Relaxed structures from a DFT study of interstitial B at the metastable form of the coincidence interface of C54 TiSi2(001) with N-terminated wurtzite AlN(000-1)

They can include metastable forms and reference structures, such as a clean host or a free molecule. Learned potentials proposed many of the starting structures, and made any amorphous part.

A slab (Al36BN36Si54Ti27, net moment 2 μB), relaxed in r2SCAN with the first 30 atoms held:
154
Lattice="9.5153 0 0 4.7153 8.2648 0 0 0 36.88" pbc="T T F"
N 11.171 5.067 13.536
N 3.264 2.288 13.556
N 4.846 5.055 13.551
N 8.016 5.071 13.63
N 9.573 7.799 13.648
N 6.41 7.801 13.685
N 6.425 2.31 13.767
N 9.617 2.317 13.761
N 12.746 7.788 13.779
Al 3.284 0.491 14.213
Al 4.761 3.267 14.203
Al 11.278 3.281 14.186
Al 6.401 5.943 14.205
Al 12.765 5.861 14.19
Al 9.617 5.959 14.163
Al 6.406 0.45 14.312
Al 9.639 0.461 14.348
Al 8.016 3.275 14.295
Si 3.304 4.128 16.388
Si 3.281 1.24 16.669
Si 5.774 5.519 16.674
Si 10.285 5.495 16.679
Si 0.882 0.023 16.814
Si 5.889 0.046 16.786
Ti 5.778 2.685 16.751
Ti 10.445 2.698 16.806
Si 8.1 3.957 16.783
Ti 8.064 6.863 16.813
Ti 12.829 6.898 16.798
Si 8.169 1.311 16.921
B 7.954 6.918 6.109
N 9.226 6.189 6.334
N 3.224 0.181 6.383
N 6.632 6.161 6.388
N 6.454 0.489 6.506
N 4.855 3.219 6.504
N 8.007 3.21 6.513
N 11.19 3.196 6.497
N 12.785 5.996 6.497
N 9.544 0.514 6.579
Al 3.206 2.231 6.778
Al 9.58 2.379 6.84
Al 11.266 5.008 6.782
Al 4.869 5.145 6.777
Al 12.671 7.8 6.838
Al 6.505 2.264 6.863
Al 7.991 4.921 6.959
Al 6.268 7.891 7.033
Al 9.69 7.898 6.958
N 3.297 2.254 8.738
N 4.89 5.048 8.739
N 11.137 5.08 8.74
N 6.427 2.305 8.842
N 9.596 2.271 8.836
N 12.769 7.836 8.834
N 8.006 5.052 8.866
N 6.373 7.83 8.896
N 9.584 7.816 8.865
Al 11.19 3.212 9.16
Al 12.77 5.984 9.159
Al 3.283 0.455 9.328
Al 6.465 0.48 9.292
Al 4.862 3.211 9.269
Al 8.016 3.2 9.287
Al 6.43 5.976 9.325
Al 9.585 5.982 9.306
Al 9.588 0.484 9.383
N 3.274 0.459 11.236
N 4.853 3.219 11.199
N 11.193 3.215 11.155
N 6.424 5.984 11.231
N 9.592 5.981 11.217
N 12.772 5.983 11.154
N 6.462 0.471 11.274
N 9.609 0.473 11.314
N 8.023 3.21 11.268
Al 11.19 5.054 11.626
Al 3.259 2.304 11.665
Al 6.433 2.305 11.743
Al 9.623 2.317 11.749
Al 4.831 5.059 11.661
Al 8.013 5.056 11.7
Al 9.584 7.81 11.713
Al 6.407 7.81 11.752
Al 12.748 7.79 11.758
Si 4.469 3.387 18.814
Ti 11.666 4.773 18.779
Ti 4.54 0.639 18.869
Si 2.229 2.041 18.873
Si 6.929 2.029 18.922
Si 9.269 3.377 18.927
Ti 6.905 4.779 18.887
Si 4.564 6.165 18.872
Si 9.326 6.169 18.887
Si 6.84 7.519 18.906
Si 11.614 7.512 18.917
Ti 9.31 0.636 19.023
Ti 6.937 0.631 21.047
Ti 2.162 0.653 21.033
Si 4.573 2.059 21
Si 2.113 3.393 20.999
Si 6.881 3.383 21.039
Ti 4.535 4.761 21.012
Ti 9.28 4.788 21.042
Si 11.705 6.133 21.004
Si 6.937 6.169 21.044
Si 9.233 7.528 21.026
Si 9.323 2.056 21.078
Si 4.486 7.474 21.078
Si 5.692 1.333 23.127
Ti 10.463 6.822 23.135
Si 0.948 1.316 23.163
Ti 3.348 2.719 23.156
Ti 8.107 2.723 23.185
Si 5.759 4.11 23.156
Si 10.525 4.099 23.152
Si 3.307 5.434 23.16
Si 8.055 5.442 23.181
Ti 5.71 6.827 23.19
Si 8.098 8.234 23.153
Si 12.864 8.227 23.178
Si 10.451 8.241 25.212
Si 3.305 1.325 25.279
Si 8.071 1.332 25.327
Ti 5.716 2.702 25.273
Ti 10.48 2.701 25.283
Si 3.373 4.113 25.339
Si 5.724 5.405 25.325
Si 10.479 5.441 25.297
Ti 12.877 6.827 25.296
Ti 8.082 6.855 25.305
Si 5.694 8.256 25.292
Si 8.128 4.101 25.364
Si 11.595 7.633 27.272
Ti 4.482 0.558 27.38
Si 6.788 1.91 27.412
Si 4.52 3.296 27.45
Si 9.425 3.44 27.401
Si 9.374 6.159 27.429
Si 6.776 7.619 27.442
Ti 9.25 0.655 27.498
Si 2.173 1.939 27.464
Si 4.732 6.171 27.457
Ti 6.959 4.774 27.57
Ti 11.723 4.907 27.558
Si 8.072 2.617 29.186
Si 7.958 6.729 29.316
Si 12.967 6.993 29.298
Si 4.644 2.031 29.538
Si 2.274 3.163 29.547
Ti 4.578 4.622 29.544
Ti 10.419 7.474 29.466
Ti 9.405 4.701 29.573
Si 11.718 5.354 30.389

A slab (Al36BN36Si54Ti27, net moment 2 μB), relaxed in r2SCAN with the first 30 atoms held:
154
Lattice="9.5153 0 0 4.7153 8.2648 0 0 0 36.88" pbc="T T F"
N 11.171 5.067 13.536
N 3.264 2.288 13.556
N 4.846 5.055 13.551
N 8.016 5.071 13.63
N 9.573 7.799 13.648
N 6.41 7.801 13.685
N 6.425 2.31 13.767
N 9.617 2.317 13.761
N 12.746 7.788 13.779
Al 3.284 0.491 14.213
Al 4.761 3.267 14.203
Al 11.278 3.281 14.186
Al 6.401 5.943 14.205
Al 12.765 5.861 14.19
Al 9.617 5.959 14.163
Al 6.406 0.45 14.312
Al 9.639 0.461 14.348
Al 8.016 3.275 14.295
Si 3.304 4.128 16.388
Si 3.281 1.24 16.669
Si 5.774 5.519 16.674
Si 10.285 5.495 16.679
Si 0.882 0.023 16.814
Si 5.889 0.046 16.786
Ti 5.778 2.685 16.751
Ti 10.445 2.698 16.806
Si 8.1 3.957 16.783
Ti 8.064 6.863 16.813
Ti 12.829 6.898 16.798
Si 8.169 1.311 16.921
B 9.597 4.073 6.101
N 9.594 5.537 6.324
N 8.285 3.302 6.377
N 10.919 3.306 6.389
N 3.252 0.476 6.483
N 6.477 0.477 6.455
N 4.85 3.223 6.509
N 9.621 0.373 6.583
N 6.405 5.965 6.551
N 12.783 5.968 6.566
Al 3.171 2.283 6.778
Al 6.534 2.28 6.774
Al 6.464 7.75 6.843
Al 12.691 7.755 6.844
Al 9.584 7.93 6.778
Al 4.838 5.124 6.881
Al 9.602 2.137 7.042
Al 7.889 5.094 6.963
Al 11.297 5.099 6.969
N 3.24 2.346 8.741
N 6.463 2.338 8.739
N 9.586 7.771 8.734
N 6.373 7.828 8.837
N 12.768 7.835 8.839
N 9.597 2.264 8.904
N 4.838 5.028 8.858
N 8.013 5.039 8.869
N 11.169 5.049 8.877
Al 3.272 0.467 9.176
Al 6.452 0.474 9.21
Al 12.778 5.99 9.246
Al 4.856 3.215 9.273
Al 11.181 3.22 9.327
Al 6.41 5.983 9.257
Al 9.584 5.978 9.309
Al 9.612 0.436 9.391
Al 8.015 3.218 9.355
N 3.282 0.462 11.164
N 6.45 0.479 11.229
N 4.865 3.195 11.203
N 11.185 3.208 11.234
N 6.429 5.989 11.21
N 9.584 5.993 11.219
N 12.77 5.998 11.206
N 9.614 0.464 11.318
N 8.016 3.208 11.288
Al 4.843 5.059 11.642
Al 11.183 5.07 11.637
Al 3.271 2.282 11.667
Al 8.002 5.072 11.699
Al 6.425 7.807 11.729
Al 9.574 7.822 11.699
Al 6.426 2.293 11.765
Al 9.614 2.3 11.781
Al 12.74 7.802 11.76
Si 4.47 3.388 18.814
Ti 11.666 4.773 18.779
Ti 4.54 0.639 18.869
Si 2.23 2.041 18.873
Si 6.93 2.029 18.922
Si 9.27 3.377 18.927
Ti 6.906 4.779 18.887
Si 4.564 6.165 18.871
Si 9.326 6.169 18.887
Si 6.84 7.519 18.906
Si 11.614 7.512 18.918
Ti 9.311 0.637 19.023
Ti 6.938 0.631 21.047
Ti 2.162 0.653 21.033
Si 4.574 2.059 21
Si 2.113 3.393 20.999
Si 6.882 3.383 21.039
Ti 4.536 4.761 21.012
Ti 9.28 4.788 21.042
Si 11.706 6.133 21.004
Si 6.937 6.169 21.044
Si 9.233 7.529 21.026
Si 9.323 2.056 21.078
Si 4.486 7.475 21.078
Si 5.693 1.333 23.127
Ti 10.464 6.822 23.135
Si 0.949 1.316 23.163
Ti 3.349 2.719 23.156
Ti 8.107 2.723 23.185
Si 5.76 4.11 23.157
Si 10.526 4.099 23.152
Si 3.308 5.435 23.16
Si 8.055 5.442 23.181
Ti 5.71 6.828 23.19
Si 8.098 8.234 23.153
Si 12.865 8.227 23.178
Si 10.452 8.241 25.211
Si 3.306 1.326 25.279
Si 8.072 1.333 25.327
Ti 5.717 2.702 25.273
Ti 10.48 2.702 25.283
Si 3.373 4.114 25.339
Si 5.725 5.406 25.325
Si 10.479 5.441 25.297
Ti 12.878 6.827 25.296
Ti 8.083 6.856 25.305
Si 5.694 8.256 25.292
Si 8.129 4.101 25.364
Si 11.596 7.634 27.272
Ti 4.483 0.559 27.38
Si 6.79 1.911 27.412
Si 4.521 3.297 27.45
Si 9.426 3.44 27.401
Si 9.374 6.16 27.43
Si 6.777 7.619 27.442
Ti 9.252 0.656 27.498
Si 2.174 1.938 27.464
Si 4.733 6.171 27.457
Ti 6.96 4.774 27.57
Ti 11.724 4.908 27.558
Si 8.074 2.617 29.186
Si 7.958 6.728 29.317
Si 12.968 6.996 29.297
Si 4.643 2.032 29.537
Si 2.274 3.163 29.547
Ti 4.58 4.624 29.544
Ti 10.419 7.474 29.466
Ti 9.407 4.701 29.573
Si 11.721 5.356 30.389

A slab (Al36BN36Si54Ti27, net moment 2 μB), relaxed in r2SCAN with the first 30 atoms held:
154
Lattice="9.5153 0 0 4.7153 8.2648 0 0 0 36.88" pbc="T T F"
N 11.171 5.067 13.536
N 3.264 2.288 13.556
N 4.846 5.055 13.551
N 8.016 5.071 13.63
N 9.573 7.799 13.648
N 6.41 7.801 13.685
N 6.425 2.31 13.767
N 9.617 2.317 13.761
N 12.746 7.788 13.779
Al 3.284 0.491 14.213
Al 4.761 3.267 14.203
Al 11.278 3.281 14.186
Al 6.401 5.943 14.205
Al 12.765 5.861 14.19
Al 9.617 5.959 14.163
Al 6.406 0.45 14.312
Al 9.639 0.461 14.348
Al 8.016 3.275 14.295
Si 3.304 4.128 16.388
Si 3.281 1.24 16.669
Si 5.774 5.519 16.674
Si 10.285 5.495 16.679
Si 0.882 0.023 16.814
Si 5.889 0.046 16.786
Ti 5.778 2.685 16.751
Ti 10.445 2.698 16.806
Si 8.1 3.957 16.783
Ti 8.064 6.863 16.813
Ti 12.829 6.898 16.798
Si 8.169 1.311 16.921
B 1.712 1.399 6.107
N 0.433 0.657 6.335
N 3.034 0.645 6.383
N 1.712 2.922 6.389
N 6.439 0.481 6.471
N 8.009 3.237 6.531
N 9.588 5.971 6.508
N 12.775 5.958 6.516
N 4.912 3.254 6.599
N 6.433 5.955 6.562
Al 6.482 2.292 6.84
Al 11.242 4.985 6.781
Al 4.858 5.092 6.848
Al 12.703 7.786 6.775
Al 9.556 7.898 6.774
Al 7.948 5.015 6.88
Al 3.404 2.379 7.023
Al 9.49 2.368 6.972
Al 6.41 7.677 6.973
N 11.147 5.007 8.741
N 9.535 7.81 8.734
N 12.791 7.845 8.742
N 3.279 2.303 8.903
N 6.439 2.296 8.852
N 9.599 2.288 8.873
N 4.84 5.039 8.864
N 8.025 5.049 8.854
N 6.395 7.818 8.872
Al 6.454 0.46 9.206
Al 12.761 5.984 9.159
Al 3.264 0.452 9.329
Al 4.885 3.224 9.319
Al 8.012 3.216 9.305
Al 11.175 3.204 9.322
Al 6.426 5.966 9.268
Al 9.585 5.975 9.267
Al 9.614 0.465 9.351
N 3.282 0.447 11.238
N 6.456 0.456 11.229
N 4.871 3.211 11.242
N 11.18 3.218 11.232
N 6.432 5.983 11.217
N 9.598 5.991 11.191
N 12.754 5.997 11.158
N 9.609 0.465 11.295
N 8.022 3.211 11.278
Al 4.836 5.066 11.636
Al 11.184 5.071 11.644
Al 3.274 2.296 11.665
Al 6.437 2.291 11.736
Al 8.011 5.065 11.687
Al 6.41 7.798 11.741
Al 9.588 7.807 11.717
Al 9.608 2.304 11.769
Al 12.742 7.793 11.751
Si 4.47 3.388 18.814
Ti 11.666 4.774 18.78
Ti 4.54 0.64 18.87
Si 2.23 2.041 18.873
Si 6.93 2.029 18.922
Si 9.269 3.377 18.927
Ti 6.906 4.779 18.888
Si 4.564 6.165 18.871
Si 9.326 6.169 18.887
Si 6.84 7.519 18.906
Si 11.614 7.512 18.917
Ti 9.31 0.637 19.023
Ti 6.937 0.631 21.047
Ti 2.162 0.653 21.033
Si 4.573 2.059 21
Si 2.113 3.393 20.999
Si 6.881 3.383 21.04
Ti 4.535 4.761 21.012
Ti 9.28 4.788 21.042
Si 11.706 6.133 21.004
Si 6.937 6.169 21.044
Si 9.233 7.528 21.026
Si 9.323 2.056 21.078
Si 4.486 7.475 21.078
Si 5.692 1.333 23.127
Ti 10.463 6.822 23.135
Si 0.948 1.316 23.163
Ti 3.348 2.719 23.156
Ti 8.107 2.723 23.186
Si 5.76 4.11 23.157
Si 10.525 4.099 23.152
Si 3.307 5.435 23.16
Si 8.055 5.442 23.181
Ti 5.71 6.827 23.19
Si 8.098 8.234 23.154
Si 12.864 8.227 23.178
Si 10.451 8.241 25.212
Si 3.305 1.325 25.279
Si 8.071 1.332 25.327
Ti 5.716 2.702 25.273
Ti 10.48 2.701 25.283
Si 3.373 4.113 25.339
Si 5.724 5.405 25.325
Si 10.479 5.441 25.298
Ti 12.877 6.827 25.296
Ti 8.083 6.855 25.305
Si 5.694 8.256 25.293
Si 8.128 4.101 25.365
Si 11.595 7.633 27.273
Ti 4.482 0.558 27.38
Si 6.789 1.911 27.411
Si 9.425 3.44 27.402
Si 9.373 6.159 27.429
Si 6.776 7.619 27.443
Ti 9.251 0.655 27.498
Si 2.173 1.938 27.465
Si 4.52 3.296 27.45
Si 4.732 6.171 27.458
Ti 6.959 4.774 27.57
Ti 11.723 4.907 27.559
Si 8.072 2.617 29.187
Si 7.957 6.727 29.318
Si 12.967 6.994 29.298
Si 4.64 2.031 29.538
Si 2.272 3.163 29.547
Ti 4.578 4.622 29.544
Ti 10.418 7.472 29.466
Ti 9.406 4.701 29.574
Si 11.719 5.354 30.39

A slab (Al36BN36Si54Ti27, net moment 5 μB), relaxed in r2SCAN with the first 30 atoms held:
154
Lattice="9.5153 0 0 4.7153 8.2648 0 0 0 36.88" pbc="T T F"
N 11.171 5.067 13.536
N 3.264 2.288 13.556
N 4.846 5.055 13.551
N 8.016 5.071 13.63
N 9.573 7.799 13.648
N 6.41 7.801 13.685
N 6.425 2.31 13.767
N 9.617 2.317 13.761
N 12.746 7.788 13.779
Al 3.284 0.491 14.213
Al 4.761 3.267 14.203
Al 11.278 3.281 14.186
Al 6.401 5.943 14.205
Al 12.765 5.861 14.19
Al 9.617 5.959 14.163
Al 6.406 0.45 14.312
Al 9.639 0.461 14.348
Al 8.016 3.275 14.295
Si 3.304 4.128 16.388
Si 3.281 1.24 16.669
Si 5.774 5.519 16.674
Si 10.285 5.495 16.679
Si 0.882 0.023 16.814
Si 5.889 0.046 16.786
Ti 5.778 2.685 16.751
Ti 10.445 2.698 16.806
Si 8.1 3.957 16.783
Ti 8.064 6.863 16.813
Ti 12.829 6.898 16.798
Si 8.169 1.311 16.921
N 3.279 0.467 6.53
N 8.025 3.222 6.5
N 12.767 5.977 6.547
N 6.453 0.467 6.555
N 9.625 0.472 6.556
N 4.849 3.221 6.576
N 11.195 3.221 6.564
N 6.425 5.976 6.56
N 9.597 5.973 6.578
Al 3.225 2.26 6.865
Al 6.496 2.332 6.88
Al 9.592 2.357 6.859
Al 7.98 5.006 6.864
Al 11.238 5.039 6.869
Al 4.817 5.105 6.871
Al 6.461 7.809 6.862
Al 9.531 7.844 6.882
Al 12.756 7.755 6.883
N 3.281 2.315 8.842
N 6.425 2.283 8.828
N 9.604 2.274 8.834
N 4.851 5.032 8.842
N 8.019 5.063 8.835
N 11.156 5.059 8.845
N 6.374 7.817 8.831
N 9.612 7.805 8.83
N 12.752 7.85 8.829
Al 3.274 0.463 9.231
Al 12.764 5.986 9.217
Al 6.458 0.47 9.345
Al 9.615 0.472 9.348
Al 4.858 3.211 9.316
Al 8.025 3.212 9.264
Al 11.183 3.213 9.251
Al 6.425 5.982 9.272
Al 9.59 5.978 9.311
N 3.276 0.451 11.196
N 4.869 3.21 11.234
N 11.181 3.212 11.206
N 6.431 5.987 11.212
N 9.585 5.987 11.224
N 12.771 5.998 11.188
N 6.461 0.472 11.289
N 9.614 0.469 11.295
N 8.021 3.211 11.253
Al 11.184 5.06 11.629
Al 3.262 2.289 11.653
Al 4.843 5.064 11.65
Al 8.007 5.061 11.694
Al 6.417 7.807 11.733
Al 9.57 7.812 11.714
Al 6.439 2.308 11.765
Al 9.615 2.31 11.755
Al 12.756 7.797 11.775
Si 4.468 3.387 18.815
Ti 11.666 4.773 18.779
Ti 4.54 0.638 18.869
Si 2.231 2.042 18.875
Si 6.927 2.029 18.92
Si 9.27 3.379 18.927
Ti 6.905 4.778 18.888
Si 4.563 6.164 18.87
Si 9.325 6.168 18.888
Si 6.841 7.519 18.906
Si 11.614 7.511 18.916
Ti 9.311 0.638 19.024
Ti 6.937 0.632 21.043
Ti 2.158 0.654 21.035
Si 4.573 2.056 20.996
Si 2.107 3.395 21.003
Si 6.887 3.38 21.039
Ti 4.533 4.76 21.011
Ti 9.284 4.784 21.044
Si 11.703 6.136 21.002
Si 6.936 6.167 21.04
Si 9.235 7.522 21.026
Si 9.319 2.06 21.083
Si 4.481 7.471 21.073
Si 5.695 1.33 23.126
Si 3.296 5.429 23.149
Ti 10.461 6.816 23.145
Si 8.1 8.247 23.146
Si 0.947 1.336 23.175
Ti 3.348 2.716 23.15
Ti 8.105 2.717 23.196
Si 5.753 4.096 23.15
Si 10.53 4.096 23.181
Si 8.058 5.432 23.167
Ti 5.709 6.833 23.182
Si 12.861 8.23 23.17
Si 10.442 8.264 25.213
Si 0.987 0.005 25.287
Si 3.284 1.331 25.279
Si 8.109 1.294 25.325
Ti 5.731 2.702 25.27
Si 3.359 4.128 25.318
Si 5.724 5.394 25.288
Si 10.455 5.448 25.347
Ti 8.111 6.836 25.251
Ti 12.87 6.821 25.275
Ti 10.471 2.703 25.357
Si 8.141 4.104 25.373
Si 11.631 7.624 27.232
Si 6.734 7.355 27.271
Ti 4.415 0.632 27.408
Si 6.838 1.901 27.407
Si 4.513 3.316 27.397
Ti 9.344 0.642 27.55
Si 9.348 3.473 27.5
Ti 6.914 4.783 27.548
Si 4.653 6.079 27.454
Si 9.301 6.264 27.471
Si 2.212 2.169 27.569
Ti 11.711 4.905 27.604
B 2.204 0.503 28.626
Si 13.069 7.04 29.337
Si 7.785 2.804 29.356
Si 7.936 7.219 29.435
Ti 10.545 7.737 29.408
Si 5.289 2.157 29.497
Ti 4.363 4.576 29.562
Ti 9.249 4.885 29.593
Si 2.033 3.38 29.809
Si 11.59 5.607 30.386

A slab (Al36BN36Si54Ti27, net moment 5 μB), relaxed in r2SCAN with the first 30 atoms held:
154
Lattice="9.5153 0 0 4.7153 8.2648 0 0 0 36.88" pbc="T T F"
N 11.171 5.067 13.536
N 3.264 2.288 13.556
N 4.846 5.055 13.551
N 8.016 5.071 13.63
N 9.573 7.799 13.648
N 6.41 7.801 13.685
N 6.425 2.31 13.767
N 9.617 2.317 13.761
N 12.746 7.788 13.779
Al 3.284 0.491 14.213
Al 4.761 3.267 14.203
Al 11.278 3.281 14.186
Al 6.401 5.943 14.205
Al 12.765 5.861 14.19
Al 9.617 5.959 14.163
Al 6.406 0.45 14.312
Al 9.639 0.461 14.348
Al 8.016 3.275 14.295
Si 3.304 4.128 16.388
Si 3.281 1.24 16.669
Si 5.774 5.519 16.674
Si 10.285 5.495 16.679
Si 0.882 0.023 16.814
Si 5.889 0.046 16.786
Ti 5.778 2.685 16.751
Ti 10.445 2.698 16.806
Si 8.1 3.957 16.783
Ti 8.064 6.863 16.813
Ti 12.829 6.898 16.798
Si 8.169 1.311 16.921
N 3.279 0.467 6.53
N 8.024 3.222 6.501
N 12.767 5.977 6.547
N 6.453 0.467 6.555
N 9.625 0.471 6.556
N 4.849 3.221 6.576
N 11.194 3.221 6.564
N 6.425 5.976 6.559
N 9.597 5.973 6.578
Al 3.225 2.26 6.866
Al 6.496 2.332 6.88
Al 9.591 2.356 6.86
Al 7.979 5.006 6.864
Al 11.238 5.039 6.869
Al 4.817 5.105 6.871
Al 6.461 7.808 6.862
Al 9.531 7.844 6.882
Al 12.756 7.755 6.883
N 3.281 2.315 8.842
N 6.425 2.282 8.828
N 9.604 2.274 8.834
N 4.851 5.032 8.842
N 8.019 5.063 8.835
N 11.156 5.059 8.846
N 6.374 7.818 8.831
N 9.612 7.805 8.83
N 12.752 7.849 8.829
Al 3.273 0.463 9.231
Al 12.764 5.985 9.218
Al 6.457 0.469 9.345
Al 9.615 0.472 9.348
Al 4.858 3.212 9.316
Al 8.025 3.212 9.264
Al 11.183 3.213 9.252
Al 6.425 5.982 9.272
Al 9.59 5.978 9.311
N 3.276 0.451 11.196
N 4.869 3.21 11.234
N 11.181 3.212 11.206
N 6.431 5.987 11.212
N 9.585 5.987 11.224
N 12.771 5.998 11.188
N 6.461 0.471 11.289
N 9.614 0.469 11.295
N 8.021 3.211 11.253
Al 11.183 5.06 11.629
Al 3.262 2.289 11.653
Al 4.843 5.064 11.65
Al 8.007 5.061 11.694
Al 6.417 7.807 11.733
Al 9.57 7.811 11.714
Al 6.439 2.308 11.765
Al 9.615 2.309 11.755
Al 12.756 7.796 11.775
Si 4.467 3.387 18.812
Ti 11.666 4.773 18.781
Ti 4.54 0.639 18.872
Si 2.231 2.042 18.877
Si 6.929 2.03 18.918
Si 9.269 3.379 18.928
Ti 6.904 4.78 18.885
Si 4.564 6.165 18.868
Si 9.327 6.168 18.89
Si 6.841 7.522 18.906
Si 11.614 7.511 18.917
Ti 9.311 0.64 19.021
Ti 6.933 0.633 21.04
Ti 2.16 0.651 21.039
Si 4.566 2.063 21.001
Si 2.112 3.393 21.008
Si 6.876 3.383 21.032
Ti 4.532 4.764 21.006
Ti 9.281 4.787 21.049
Si 11.701 6.135 21.009
Si 6.938 6.169 21.04
Si 9.232 7.526 21.034
Si 9.324 2.058 21.078
Si 4.488 7.475 21.067
Si 5.688 1.331 23.113
Si 5.755 4.122 23.141
Si 12.859 8.215 23.149
Si 0.95 1.322 23.174
Ti 3.348 2.718 23.174
Ti 8.099 2.727 23.177
Si 10.527 4.098 23.173
Si 3.303 5.433 23.156
Si 8.053 5.448 23.181
Ti 5.708 6.832 23.179
Ti 10.463 6.822 23.152
Si 8.101 8.233 23.167
Ti 5.684 2.709 25.233
Si 10.429 8.256 25.223
Si 3.302 1.316 25.316
Si 8.113 1.312 25.261
Ti 10.492 2.699 25.314
Si 5.708 5.415 25.312
Si 10.455 5.434 25.336
Ti 8.078 6.845 25.322
Ti 12.874 6.838 25.275
Si 5.725 8.248 25.287
Si 3.343 4.118 25.355
Si 8.13 4.106 25.351
Si 6.884 2.058 27.233
Si 11.536 7.534 27.253
Ti 4.548 0.591 27.427
Ti 9.254 0.636 27.426
Si 4.558 3.403 27.414
Si 9.372 3.381 27.435
Si 4.682 6.214 27.426
Si 2.188 1.856 27.533
Si 9.277 6.151 27.478
Si 6.798 7.601 27.483
Ti 6.919 4.744 27.552
Ti 11.701 4.927 27.619
B 7.227 0.648 28.78
Si 7.881 2.576 29.256
Si 12.916 7.113 29.31
Si 4.103 2.111 29.43
Si 7.789 6.6 29.406
Ti 4.574 4.724 29.503
Ti 10.331 7.351 29.514
Si 1.957 3.159 29.627
Ti 9.329 4.633 29.608
Si 11.704 5.393 30.411

A slab (Al36BN36Si54Ti27, net moment 5 μB), relaxed in r2SCAN with the first 30 atoms held:
154
Lattice="9.5153 0 0 4.7153 8.2648 0 0 0 36.88" pbc="T T F"
N 11.171 5.067 13.536
N 3.264 2.288 13.556
N 4.846 5.055 13.551
N 8.016 5.071 13.63
N 9.573 7.799 13.648
N 6.41 7.801 13.685
N 6.425 2.31 13.767
N 9.617 2.317 13.761
N 12.746 7.788 13.779
Al 3.284 0.491 14.213
Al 4.761 3.267 14.203
Al 11.278 3.281 14.186
Al 6.401 5.943 14.205
Al 12.765 5.861 14.19
Al 9.617 5.959 14.163
Al 6.406 0.45 14.312
Al 9.639 0.461 14.348
Al 8.016 3.275 14.295
Si 3.304 4.128 16.388
Si 3.281 1.24 16.669
Si 5.774 5.519 16.674
Si 10.285 5.495 16.679
Si 0.882 0.023 16.814
Si 5.889 0.046 16.786
Ti 5.778 2.685 16.751
Ti 10.445 2.698 16.806
Si 8.1 3.957 16.783
Ti 8.064 6.863 16.813
Ti 12.829 6.898 16.798
Si 8.169 1.311 16.921
N 3.279 0.467 6.53
N 8.025 3.222 6.501
N 12.767 5.977 6.546
N 6.453 0.467 6.555
N 9.625 0.472 6.556
N 4.849 3.221 6.576
N 11.194 3.221 6.565
N 6.425 5.976 6.559
N 9.597 5.973 6.578
Al 3.225 2.26 6.865
Al 6.496 2.332 6.88
Al 9.592 2.357 6.859
Al 7.979 5.006 6.865
Al 11.238 5.039 6.869
Al 4.817 5.105 6.871
Al 6.461 7.809 6.862
Al 9.531 7.844 6.882
Al 12.756 7.755 6.883
N 3.282 2.315 8.842
N 6.425 2.283 8.829
N 9.604 2.273 8.834
N 4.851 5.032 8.842
N 8.019 5.063 8.835
N 11.156 5.06 8.846
N 6.374 7.817 8.831
N 9.612 7.805 8.831
N 12.752 7.849 8.829
Al 3.274 0.463 9.231
Al 11.183 3.213 9.25
Al 12.764 5.986 9.218
Al 6.458 0.47 9.345
Al 9.615 0.472 9.348
Al 4.858 3.212 9.316
Al 8.025 3.212 9.264
Al 6.425 5.982 9.272
Al 9.59 5.979 9.312
N 3.276 0.451 11.196
N 4.869 3.21 11.234
N 11.181 3.212 11.205
N 6.431 5.987 11.212
N 9.585 5.987 11.224
N 12.771 5.998 11.188
N 6.461 0.472 11.289
N 9.614 0.469 11.295
N 8.02 3.212 11.253
Al 11.183 5.06 11.629
Al 3.262 2.289 11.652
Al 4.843 5.064 11.65
Al 8.007 5.061 11.694
Al 6.417 7.807 11.733
Al 9.57 7.812 11.714
Al 6.439 2.308 11.765
Al 9.615 2.31 11.754
Al 12.756 7.797 11.775
Si 4.468 3.389 18.816
Ti 11.665 4.774 18.779
Ti 4.54 0.638 18.871
Si 2.229 2.04 18.874
Si 6.926 2.03 18.919
Si 9.27 3.377 18.926
Ti 6.906 4.777 18.886
Si 4.564 6.162 18.873
Si 9.327 6.168 18.887
Si 6.84 7.517 18.906
Si 11.615 7.511 18.919
Ti 9.31 0.636 19.023
Ti 6.936 0.634 21.045
Ti 2.165 0.65 21.034
Si 4.58 2.057 20.998
Si 2.11 3.396 20.998
Si 6.878 3.384 21.037
Ti 4.532 4.763 21.021
Ti 9.28 4.786 21.042
Si 11.696 6.136 21.009
Si 6.94 6.165 21.039
Si 9.24 7.521 21.031
Si 9.322 2.056 21.074
Si 4.482 7.477 21.074
Si 5.685 1.315 23.136
Ti 3.348 2.713 23.14
Si 0.951 1.319 23.164
Ti 8.102 2.72 23.173
Si 5.755 4.102 23.164
Si 10.522 4.099 23.16
Si 8.057 5.441 23.178
Si 3.303 5.452 23.16
Ti 5.709 6.826 23.171
Ti 10.464 6.825 23.158
Si 8.104 8.222 23.161
Si 12.86 8.233 23.18
Si 3.335 1.323 25.27
Si 8.069 1.318 25.283
Ti 5.753 2.687 25.287
Ti 10.487 2.695 25.299
Si 3.318 4.104 25.304
Si 8.133 4.107 25.334
Si 5.694 5.436 25.3
Si 10.478 5.437 25.327
Ti 8.072 6.836 25.316
Ti 12.848 6.846 25.322
Si 5.693 8.241 25.271
Si 10.463 8.241 25.273
Si 4.601 3.504 27.252
Ti 4.464 0.6 27.444
Ti 9.248 0.652 27.428
Si 2.142 1.777 27.401
Si 9.296 3.352 27.403
Si 9.378 6.127 27.448
Si 6.727 7.583 27.442
Si 11.592 7.669 27.374
Ti 6.915 4.857 27.503
Si 4.663 6.183 27.502
Si 6.871 1.992 27.615
Ti 11.715 4.882 27.576
B 3.583 2.485 28.721
Si 7.98 6.788 29.29
Si 12.914 6.913 29.392
Ti 4.397 4.449 29.497
Ti 9.201 4.542 29.547
Si 1.816 3.07 29.575
Ti 10.383 7.326 29.591
Si 5.277 1.661 29.678
Si 6.878 3.394 29.672
Si 11.597 5.243 30.406
